compound; space group; system; measured; theory; remark; calculated band gap [eV]
manganese dihydride (MnH2); I4/mmm; at 5 GPa; -; DFT-PBEsol; not the ground state; 0.00
RhV7; I4/mmm; -1% biaxial strain in the (001) plane; -; DFT-PBEsol; -; 0.00
C7H3IN4; P21; -; -; HSE06+D3(BJ); -; 3.50
Pd2ZnZr; P6_3/mmc; on the lattice of MgZrPd2; -; DFT-HSE06; -; 0.00
AsMnPd5; P4/mmm; spins parallel; -; rev-vdW-DF2; -; 0.00
δ-tungsten mononitride; P-6m2; +4.5% shear strain between [0001] and [1-100]; -; DFT-HSE06; -; 0.00
arsenic trisulfide (As2S3); P2_1/m; -; As2S3 (phase not stated): band gap 2.6 eV; HSE06+D3(BJ); -; 1.15
Mg6SnAl; P4/mmm; +1.5% biaxial strain in the (100) plane; -; DFT-HSE06; -; 0.00
Co3FeNi3; P6_3/m; -3.6% biaxial strain in the (0001) plane; -; DFT-HSE06; -; 0.00
Ag3Cu2In2Ni; R3m; -; -; DFT-PBEsol; -; 0.00
MgLu2O4; Cmce; -; -; r2SCAN0; -; 6.58
FeGaI6; Cm; at 2 GPa; -; rev-vdW-DF2; -; 0.00
GaMg2Zr; I4/mmm; -; -; HISS+SOC; -; 0.00
Al3As5In5Sb3; R3m; on the lattice of In5Ga3As5Sb3; -; rMS-RPBEl; -; 0.00
AlGaMgPd5; I4mm; -; -; DFT-PBEsol; -; 0.00
C4H4N8O2; P21/c; +2.4% uniaxial strain along [001]; -; DFT-r2SCAN; -; 2.56
MoCrPt6; P4/mmm; +2% biaxial strain in the (100) plane; -; PBEsol+DMFT; -; 0.00
ruthenium tetroxide (RuO4); C2/c; -; -; PBEsol0; -; 4.22
ordered InSe0.5S0.5; P-6m2; -1% biaxial strain in the (0001) plane; -; r2SCAN+D3(BJ); -; 1.19
Co2CuZr3; P4/mmm; +1% biaxial strain in the (001) plane; -; DFT-r2SCAN; -; 0.00
GaIn7S4Se4; P3m1; at 0.5 GPa; -; SCAN+rVV10; -; 0.90
manganese selenide (MnSe); R-3m; -; MnSe (NaCl type, Fm-3m): band gap 2.5 eV; DFT-PBEsol; -; 0.31
SbInO3; Pnma; -; -; DFT-HSE06; -; 2.87
Cd3SSe6Zn4; Cm; +0.75% uniaxial strain along [010]; -; DFT-PBEsol; -; 0.83
Mg3Nb6O11; P-3m1; +1.5% biaxial strain in the (10-10) plane, other dimensions held; -; evGW@r2SCAN; -; 1.38
AgAuPd2Sn4; P-3m1; +1.5% uniaxial strain along [0001], other dimensions held; -; DFT (LDA); -; 0.00
Lu4SbSe3; I4/mmm; -; -; HSEsol; -; 0.00
Pd2In3Bi; Fmm2; -; -; BEEF-vdW; -; 0.00
calcium metavanadate (CaV2O6); P4/mmm; -; -; DFT-r2SCAN; -; 0.24
AlBIn2N4; R3m; -; -; DFT-PBEsol; -; 0.55
YOs2GeP; I4mm; -; -; HISS; -; 0.00
AlCu2Sr2; R-3m; -2.4% biaxial strain in the (0001) plane; -; DFT-HSE06; -; 0.00